{"compound": "In3AlSb4", "space_group": "P3m1", "system": "(11-20) face, 11.3 Å thick film", "method": "DFT-PBEsol", "ionization potential [eV]": 4.77}
{"compound": "Ca2Ni4InSi3", "space_group": "P-4m2", "method": "DFT-r2SCAN", "density of states within about 0.4 eV of the Fermi energy [states/eV per atom]": 0.567}
{"compound": "LiHf2N3", "space_group": "C2/m", "method": "DFT (LDA)", "remark": "doubtful", "directional harmonic mean hole mass ⟨1/m_h*⟩⁻¹ [m0]": 0.732}
{"compound": "Sr2O5I", "space_group": "C2", "method": "SevenNet-0 (machine-learned potential)", "B_0 [GPa]": 59}
{"compound": "LaFeSi3", "space_group": "I4mm", "system": "neutral native Fe interstitial, periodic cell with 25 atoms", "method": "DFT-r2SCAN", "remark": "doubtful: the average over energy may be far from the value at the Fermi level itself, and can even change the other way", "density of states within about 0.4 eV of the Fermi energy [states/eV per atom]": 0.465}
{"compound": "Ge7S2Se4Te", "space_group": "Cm", "method": "DFT-HSE06", "calculated largest E_g near the Fermi energy [eV]": 0.358, "calculated HOMO-LUMO energy gap ΔE_HL [eV]": 0.358}
{"compound": "Ca4Au5Si3", "space_group": "Cm", "system": "neutral C interstitial, 36-atom cell", "method": "HLE17", "density of states within about 0.4 eV of the Fermi energy [states/eV per atom]": 0.333}
{"compound": "Cd6S2Se3Te", "space_group": "P31m", "system": "(10-10) face, 12.9 Å thick film", "method": "DFT-r2SCAN", "electron affinity χ [eV]": 4.18}
{"compound": "Hf2Al", "space_group": "I4/mcm", "system": "(100) face, 16.9 Å thick film", "method": "DFT-r2SCAN", "density of states within about 0.2 eV of the Fermi energy [states/eV per atom]": 0.829}
{"compound": "ZrPd6Zn", "space_group": "P4/mmm", "system": "neutral interstitial O, 32-site supercell, all Δμ = 0 relative to the elemental phases", "method": "r2SCAN-L", "remark": "doubtful: it includes the strain energy of another functional's geometry", "formation enthalpy [eV]": -0.80}
{"compound": "BaSrGa4O8", "space_group": "P-31m", "system": "neutral Cu interstitial, 42-atom cell", "method": "DFT-r2SCAN", "largest displacement of a host atom [Å]": 0.415}
{"compound": "HfZrSnS2Se4", "space_group": "Cm", "method": "MACE-MPA-0+D3(BJ) (machine-learned potential)", "B_0 [GPa]": 29}